When the reaction N2H4(g) → NH2* + NH2* (dissociative adsorption; NH2 goes to the Ga atom and NH2 to the N atom) at two top atoms that surface each other across a trough (bare Ga and bare N) on GaN(10-10) clean surface (1.32 nm² slab cell) is calculated with r2SCAN+rVV10, the zero-point correction to E<sub>a</sub> from the adsorbed state is -0.15 eV, the ZPE(TS) − ZPE(separated reactants) is -0.07 eV, the ZPE correction to the adsorption energy of the unreacted adsorbed state is 0.08 eV and the ΔE<sub>ZPE</sub> of the product state, referenced to the separated reactants is 0.03 eV.
When the reaction SiH2* → SiH* + H* (decomposition of an adsorbed fragment; the group's H moves to a surface Si atom that is two bonds from its site) bridging the two atoms of one dimer (Si and Si) on otherwise clean Si(001)-2×1, with one Ge atom in the nearest like top site that isn't bonded to the site (2.36 nm² cell) is calculated with r2SCAN+rVV10, the E<sub>ZPE</sub>(TS) − E<sub>ZPE</sub>(initial state) is -0.10 eV.
When the reaction CH3Cl(g) → CH3* + Cl* (dissociative adsorption; CH3 goes to the C atom and Cl to the Si atom) at an atom of a step's edge and a top atom bonded to it (bare Si and bare C) on otherwise H-covered 4H-SiC(000-1) with bilayer steps (2.62 nm² cell) is calculated with r2SCAN+rVV10, the zero-point correction to E<sub>a</sub> from the adsorbed state is -0.11 eV, the ZPE(TS) − ZPE(separated reactants) is -0.07 eV, the ZPE correction to the adsorption energy of the unreacted adsorbed state is 0.04 eV and the ΔE<sub>ZPE</sub> of the product state, referenced to the separated reactants is 0.08 eV.
When the etch step (*O)3Si(OCH3) + HCl(g) → (*O)2SiCl(OCH3) + *OH (HCl breaking the Si-O back bond) on (101) surface of α-cristobalite SiO<sub>2</sub> with a single-silanol density of 4.9 nm⁻² (periodic slab with a lateral area of 1.63 nm²) is calculated with r2SCAN+rVV10, the ZPE(TS) − ZPE(adsorbed reactant) is 0.07 eV, the ΔZPE (separated reactants → TS) is 0.12 eV, the zero-point energy correction to the adsorption energy prior to reaction is 0.05 eV and the vibrational zero-point correction to the product energy with respect to the infinitely separated reactants is 0.12 eV.
We ran r2SCAN+rVV10 on the reaction GaCH3(g) + H* → GaH(CH3)* (insertion in a surface bond) at a surface Si atom on H/Si(001)-(2×1) surface (periodic cell with a 2.36 nm² cross section) and found that its ΔE<sub>ZPE</sub> for the forward barrier from the adsorbed state is -0.01 eV, its ΔZPE (separated reactants → transition state) is 0.02 eV, its ZPE correction to the pre-reaction adsorption energy is 0.04 eV and its zero-point correction to the reaction energy (from the separated reactants to the product) is 0.05 eV.
When the reaction SiH2Cl* + H* → SiH2* + HCl(g) (elimination from an adsorbed fragment; the group's Cl leaves with the other site's H) at two bonded surface atoms (Ge-SiH2Cl and Ge-H) on otherwise H-covered Ge(110) (1.36 nm² cell) is calculated with r2SCAN+rVV10, the E<sub>ZPE</sub>(TS) − E<sub>ZPE</sub>(initial state) is -0.08 eV.
When the reaction O-AlMe(OiPr)* + H2O → O-Al(OH)(OiPr)* + CH4 (co-reactant's ligand exchange; following O-H* + AlMe2(OiPr) → O-AlMe(OiPr)* + CH4; the grafted Al is bonded to two O of the surface) on amorphous InGaZnO<sub>4</sub> with 6.9 OH groups per square nanometer (1.16 nm² slab cell) is calculated with r2SCAN+rVV10 (remark: one patch of a glass that a learned potential made), the zero-point correction to E<sub>a</sub> from the adsorbed state is -0.11 eV, the ZPE(TS) − ZPE(separated reactants) is 0.00 eV, the ZPE correction to the adsorption energy of the unreacted adsorbed state is 0.11 eV and the ZPE(separated products) − ZPE(separated reactants) is 0.04 eV.
When the reaction Te (adatom) + Sb (top layer) → Te (top layer) + Sb (adatom) (an adatom's exchange into the top layer) on clean GaSb(110) (1.58 nm² cell) is calculated with r2SCAN+rVV10 (remark: a structure isn't fully relaxed; its electronic state is in doubt), the zero-point correction to the activation barrier (from an intermediate) is -0.01 eV.